Q: What does the study of adsorption in HSE06 (starting from r2SCAN's structures) give for the (001) facet of CaRuSi$_2$ (#11)?
A: The HSE06-calculated hydrogen adsorption energy ΔE_H is -0.24 eV, the HSE06-calculated nitrogen adsorption energy ΔE_N is -0.89 eV and the HSE06 adsorption energy of H relative to that of N is 0.65 eV.

Q: What does r²SCAN give for the (100) facet of GdNiSi$_2$ (#63)?
A: The workfunction is 4.2 eV.

Task: estimate the optB86b-vdW result for the (10$\bar{3}$) facet of titanium tritelluride (TiTe$_3$) (#11) (remark: perhaps lowered by a distortion).
Answer: surface energy γ 0.3 J/m²

Task: estimate the LDA result for Ti$_3$SiN (#63).
Answer: heat of formation -1.4 eV/atom